First-principles data

| crystal | symmetry | system | method | remark | ΔEf [eV] |
|---|---|---|---|---|---|
| MgLaCu2Ga2 | C2/m, monoclinic | neutral La on the Cu site, 24-atom cell, from the pure elements | r2SCAN | - | 1.6 |
| TaNb2VN4 | P-6m2, hexagonal | neutral Ta on the vanadium site, 32-atom cell, from the pure elements | vdW-DF3-opt2 | - | -0.3 |
| Rb2CaCl2I2 | I4/mmm, tetragonal | neutral Rb self-interstitial, 35-atom cell, from the pure elements | PBEsol | - | 1.4 |
| Ta2W4Mo | Cm, monoclinic | neutral Mo on the Ta site (next to 1 Mo, 2 Ta and 5 W), 28-atom cell, from the pure elements | PBEsol | - | 0.1 |
| Pd5CuSn2 | Pbam, orthorhombic | neutral Sn on the Pd site (site 2 of 3), 32-atom cell, from the pure elements | r2SCAN | - | 1.4 |
| Ga2AlB5N8 | Pm, monoclinic | neutral B vacancy defect (site 2 of 5), 32-atom cell, from the pure elements | HSE06 | doubtful: it includes the strain energy of another functional's geometry | 6.9 |
| PtAg5 | P4/mmm, tetragonal | neutral Ag vacancy defect (site 3 of 3), 24-atom cell, Pt-rich | SevenNet-0 (machine-learned potential) | - | 0.9 |
| TlCuSe | P4/nmm, tetragonal | neutral Se vacancy defect, 24-atom cell, from the pure elements | LDA | doubtful: it includes the strain energy of another functional's geometry | 1.8 |
| Cd2HgZnS4 | P1, triclinic | neutral Cd vacancy defect (site 2 of 2), 32-atom cell, from the pure elements | AM05 | doubtful: it includes the strain energy of another functional's geometry | 3.8 |
| BaSrGe2 | Pmc2_1, orthorhombic | neutral Sr vacancy defect, 32-atom cell, from the pure elements | N12 | doubtful: it includes the strain energy of another functional's geometry | 1.9 |
| Ba2SrCa | F-43m, cubic | neutral Ba on the Sr site, 32-atom cell, from the pure elements | HSE06 | doubtful: it includes the strain energy of another functional's geometry | 0.1 |
| TiVGe | I4/mmm, tetragonal | neutral Ti on the Ge site, 30-atom cell, from the pure elements | LDA | doubtful: it includes the strain energy of another functional's geometry | 3.3 |
| CaSb2O4 | C2/m, monoclinic | neutral H interstitial defect, 28-atom cell, from the pure elements | PBEsol+D3(BJ) | doubtful | 0.6 |
| Ca4MgGa3 | P4/mmm, tetragonal | neutral Ga vacancy defect (site 2 of 3), 32-atom cell, from the pure elements | LDA | doubtful: it includes the strain energy of another functional's geometry | 1.5 |
| InGaP2 | R3m, rhombohedral | neutral P vacancy defect (site 7 of 8), 48-atom cell, from the pure elements | PBEsol | - | 3.0 |
| Rb4MnBr6 | R-3c, rhombohedral | neutral H interstitial defect, 44-atom cell, from the pure elements | r2SCAN+rVV10 | doubtful: it includes the strain energy of another functional's geometry | 1.5 |
| Cd7ZnS2Se6 | Pm, monoclinic | neutral S vacancy defect (next to 4 Cd), 32-atom cell, from the pure elements | SevenNet-l3i5 (machine-learned potential) | - | 2.6 |
| TiAlNb2C4 | P-1, triclinic | neutral Al on the Nb site, 32-atom cell, from the pure elements | LDA | doubtful: it includes the strain energy of another functional's geometry | 2.7 |
| Sr2ScRuO6 | R-3, rhombohedral | neutral Ru on the Sr site, 30-atom cell, from the pure elements | SevenNet-0 (machine-learned potential) | not the ground state | 6.3 |
| Cs2SrSn2Se4 | C2/m, monoclinic | neutral Sn on the Se site (7-fold site), 27-atom cell, from the pure elements | MS0 | doubtful: it includes the strain energy of another functional's geometry | 3.6 |
| Ti10Ge3Si3 | P-62m, hexagonal | neutral Ge vacancy defect, 32-atom cell, from the pure elements | r2SCAN | - | 4.1 |
| Hf4CuZn3 | P4/mmm, tetragonal | neutral Zn vacancy defect (site 1 of 2), 32-atom cell, from the pure elements | PBEsol | - | 1.8 |
| Ga5AlN3P3 | Cm | neutral Ga vacancy (next to 1 N), 36-atom cell, from the pure elements | PET-OMat-S (machine-learned potential) | - | 3.1 |
| γ-Ni31Si12 | - | neutral Si vacancy defect (site 5 of 5), 43-atom cell, Si-rich | PET-OMat-S (machine-learned potential) | - | 2.4 |